{"formula": "sphalerite (ZnS)", "case": "-1% uniaxial strain along [111]", "xc": "Stillinger-Weber (force field)", "strain energy E_s [meV per atom]": 0.418, "uniaxial stress (tension positive) [GPa]": -0.554}
{"formula": "SnO", "sg": "Pmn21", "case": "+5.4% shear strain between [001] and [100]", "xc": "PET-MAD-S 1.6+D3(BJ) (machine-learned potential)", "strain energy E_s [meV per atom]": 4.634, "shearing stress [GPa]": 1.454}
{"formula": "Ge3Si11", "sg": "R3m", "case": "+1% uniaxial strain along [0001], other dimensions held", "xc": "SevenNet-l3i5 (machine-learned potential)", "strain energy E_s [meV per atom]": 0.991, "uniaxial stress (tension positive) [GPa]": 1.487}
{"formula": "orthorhombic ordered Hg0.25Zn0.75Se0.5Te0.5", "sg": "Pmm2", "case": "-1% biaxial strain in the (001) plane", "xc": "PET-OMat-S (machine-learned potential)", "strain energy E_s [meV per atom]": 0.995, "mean in-plane stress σ_∥ (positive = tensile) [GPa]": -0.570}
{"formula": "trigonal ordered Mg0.5Zn0.5O", "sg": "P3m1", "case": "+3% biaxial strain in the (0001) plane, other dimensions held", "xc": "DFT-PBE", "strain energy E_s [meV per atom]": 18.32, "mean in-plane stress σ_∥ (positive = tensile) [GPa]": 7.669}
{"formula": "trigonal ordered CdS0.25Se0.25Te0.5", "sg": "P3m1", "case": "-1.5% biaxial strain in the (0001) plane", "xc": "MACE-MPA-0 (machine-learned potential)", "strain energy E_s [meV per atom]": 3.238, "mean in-plane stress σ_∥ (positive = tensile) [GPa]": -1.079}
{"formula": "wurtzite ZnSe", "sg": "P63mc", "case": "-0.75% biaxial strain in the (0001) plane", "xc": "Stillinger-Weber (force field)", "strain energy E_s [meV per atom]": 0.880, "mean in-plane stress σ_∥ (positive = tensile) [GPa]": -0.824}
{"formula": "orthorhombic ordered Si0.5Ge0.5", "sg": "Pmma", "case": "-2% biaxial strain in the (010) plane", "xc": "Tersoff (force field)", "strain energy E_s [meV per atom]": 10.63, "mean in-plane stress σ_∥ (positive = tensile) [GPa]": -4.122}
{"formula": "trigonal ordered In0.25Ga0.75Se0.75S0.25", "sg": "P3m1", "case": "+2% biaxial strain in the (0001) plane, other dimensions held", "xc": "PET-OMat-S+D3(BJ) (machine-learned potential)", "strain energy E_s [meV per atom]": 6.548, "mean in-plane stress σ_∥ (positive = tensile) [GPa]": 2.019}
{"formula": "tetragonal SrHfO3", "sg": "I4/mcm", "case": "-2.25% biaxial strain in the (001) plane", "xc": "DFT-PBEsol", "strain energy E_s [meV per atom]": 13.77, "mean in-plane stress σ_∥ (positive = tensile) [GPa]": -7.498}
{"formula": "rhombohedral Fe3PtNi3", "sg": "R3m", "case": "+1.2% biaxial strain in the (0001) plane", "xc": "EAM (force field)", "strain energy E_s [meV per atom]": 3.066, "mean in-plane stress σ_∥ (positive = tensile) [GPa]": 3.381}
{"formula": "tetragonal Li2MnFeO4", "sg": "I-4m2", "case": "+1% uniaxial strain along [110]", "xc": "PET-OMat-S (machine-learned potential)", "strain energy E_s [meV per atom]": 0.648, "uniaxial stress (tension positive) [GPa]": 2.230}
{"formula": "monoclinic ordered Hf0.5Ti0.5C", "sg": "C2/m", "case": "+3.6% biaxial strain in the (100) plane, other dimensions held", "xc": "DFT-r2SCAN", "remark": "doubtful", "strain energy E_s [meV per atom]": 52.38}
{"formula": "monoclinic Mn2SnMoO7", "sg": "Cm", "case": "-1% biaxial strain in the (001) plane", "xc": "MACE-MPA-0 (machine-learned potential)", "remark": "doubtful: it relaxed to a cell whose proportions differ from the given one's by over 8%", "strain energy E_s [meV per atom]": 1.519, "mean in-plane stress σ_∥ (positive = tensile) [GPa]": -1.527}
{"formula": "trigonal Sn3GeSi2", "sg": "P3m1", "case": "+1% biaxial strain in the (10-10) plane", "xc": "SevenNet-l3i5 (machine-learned potential)", "strain energy E_s [meV per atom]": 1.527, "mean in-plane stress σ_∥ (positive = tensile) [GPa]": 0.862}
{"formula": "orthorhombic MoCrO4", "sg": "Cmm2", "case": "-1% uniaxial strain along [100]", "xc": "MACE-MPA-0 (machine-learned potential)", "remark": "doubtful: it relaxed to a cell whose proportions differ from the given one's by over 8%", "strain energy E_s [meV per atom]": 1.457, "uniaxial stress (tension positive) [GPa]": -4.179}